First-principles data

Within MEAM (force field), Al3Pd7 (space group C2/m) is found to have a lowest Γ-point phonon frequency excluding acoustic modes (imaginary reported as negative) of 71.43 cm^-1. Within DFT (PBEsol), Pb4GeSe5 (space group I4) is found to have a lowest Γ-point phonon frequency excluding acoustic modes (imaginary reported as negative) of 24.55 cm^-1. Within PET-OMat-S (machine-learned potential), RhPtNiGa (space group F-43m) is found to have a lowest Γ-point phonon frequency excluding acoustic modes (imaginary reported as negative) of 123.9 cm^-1. Within PET-OMAD-S (machine-learned potential), CaAu2AgZn2 (space group P-3m1) is found to have a lowest Γ-point phonon frequency excluding acoustic modes (imaginary reported as negative) of 57.61 cm^-1. InCuTiMg (space group P4mm) was studied in DFT (PBEsol), where its lowest Γ-point phonon frequency excluding acoustic modes (imaginary reported as negative) equals 95.62 cm^-1. Mo2WTa2 (space group Fmm2) was studied in EAM (force field), where its lowest Γ-point phonon frequency excluding acoustic modes (imaginary reported as negative) equals 64.09 cm^-1. Ga3InCu (space group P2_1/m) was studied in DFT (PBEsol), where its lowest Γ-point phonon frequency excluding acoustic modes (imaginary reported as negative) equals 38.52 cm^-1. Within rev-vdW-DF2, Sn3Te2S2 (space group C2/m) is found to have a lowest Γ-point phonon frequency excluding acoustic modes (imaginary reported as negative) of 37.66 cm^-1. Within SevenNet-l3i5 (machine-learned potential), Sn12CuAu6 (space group R-3) is found to have a lowest Γ-point phonon frequency excluding acoustic modes (imaginary reported as negative) of 26.34 cm^-1. BiAgSrSe3 (space group P2_1/m) was studied in DFT (PBEsol), where its lowest Γ-point phonon frequency excluding acoustic modes (imaginary reported as negative) equals 32.38 cm^-1. Within PET-OMat-S (machine-learned potential), Co5Fe2Si (space group Pbam) is found to have a lowest Γ-point phonon frequency excluding acoustic modes (imaginary reported as negative) of 79.58 cm^-1. Within DFT (PBEsol), BiNa2Rb (space group Pmmn) is found to have a lowest Γ-point phonon frequency excluding acoustic modes (imaginary reported as negative) of 39.02 cm^-1. PdPt3 (space group P6_3/mmc) was studied in DFT (PBEsol), where its lowest Γ-point phonon frequency excluding acoustic modes (imaginary reported as negative) equals 44.95 cm^-1. Within DFT (PBEsol), SrHN (space group Cmcm) is found to have a lowest Γ-point phonon frequency excluding acoustic modes (imaginary reported as negative) of 109.0 cm^-1. Fe2Co3Ni2 (space group R3m) was studied in PET-OMat-S (machine-learned potential), where its lowest Γ-point phonon frequency excluding acoustic modes (imaginary reported as negative) equals 50.85 cm^-1. Within DFT (PBEsol), Ca4N2BrI (space group R-3m) is found to have a lowest Γ-point phonon frequency excluding acoustic modes (imaginary reported as negative) of 57.55 cm^-1. Within PET-OMAD-S (machine-learned potential), CuRh2Mg3 (space group P4/mmm) is found to have a lowest Γ-point phonon frequency excluding acoustic modes (imaginary reported as negative) of 103.9 cm^-1. CoCr8 (space group I4/mmm) was studied in SevenNet-l3i5 (machine-learned potential), where its lowest Γ-point phonon frequency excluding acoustic modes (imaginary reported as negative) equals 124.0 cm^-1. Within PET-MAD-S 1.6+D3(BJ) (machine-learned potential), ScPoBr (space group Pmmn) is found to have a lowest Γ-point phonon frequency excluding acoustic modes (imaginary reported as negative) of 41.98 cm^-1. SnGe4Si (space group I-4m2) was studied in PET-OMat-S (machine-learned potential), where its lowest Γ-point phonon frequency excluding acoustic modes (imaginary reported as negative) equals 56.02 cm^-1. Pd6Fe2V (space group Fmmm) was studied in MACE-MPA-0 (machine-learned potential), where its lowest Γ-point phonon frequency excluding acoustic modes (imaginary reported as negative) equals 102.3 cm^-1. Ni4Pt3Co2 (space group C2/m) was studied in DFT (PBEsol), where its lowest Γ-point phonon frequency excluding acoustic modes (imaginary reported as negative) equals 111.1 cm^-1. BiZnSrH (space group P3m1) was studied in PET-OMat-S (machine-learned potential), where its lowest Γ-point phonon frequency excluding acoustic modes (imaginary reported as negative) equals 89.00 cm^-1. Within DFT (PBEsol), Ni4CaSb2 (space group P4_2/mnm) is found to have a lowest Γ-point phonon frequency excluding acoustic modes (imaginary reported as negative) of 69.27 cm^-1. NiRu3Mo2 (space group P-6m2) was studied in MACE-MPA-0 (machine-learned potential), where its lowest Γ-point phonon frequency excluding acoustic modes (imaginary reported as negative) equals 63.72 cm^-1. InAgBa4 (space group P4/mmm) was studied in PET-OMat-S (machine-learned potential), where its lowest Γ-point phonon frequency excluding acoustic modes (imaginary reported as negative) equals 17.92 cm^-1. Within MACE-MPA-0 (machine-learned potential), CaCsSbBr6 (space group P312) is found to have a lowest Γ-point phonon frequency excluding acoustic modes (imaginary reported as negative) of 28.25 cm^-1. AlCuSSe (space group Cc) was studied in PET-OMat-S (machine-learned potential), where its lowest Γ-point phonon frequency excluding acoustic modes (imaginary reported as negative) equals 65.80 cm^-1. MnFeAs (space group F-43m) was studied in PET-OMat-S (machine-learned potential), where its lowest Γ-point phonon frequency excluding acoustic modes (imaginary reported as negative) equals 217.9 cm^-1. Within r2SCAN meta-GGA, Cu3Ni2Pt (space group P3m1) (remark: doubtful) is found to have a lowest Γ-point phonon frequency excluding acoustic modes (imaginary reported as negative) of 52.06 cm^-1. Ti3MnPd4 (space group P4/mmm) was studied in DFT (PBEsol), where its lowest Γ-point phonon frequency excluding acoustic modes (imaginary reported as negative) equals 63.54 cm^-1. Within PET-OMAD-S (machine-learned potential), Zn3Sr (space group Pmmn) is found to have a lowest Γ-point phonon frequency excluding acoustic modes (imaginary reported as negative) of 80.73 cm^-1.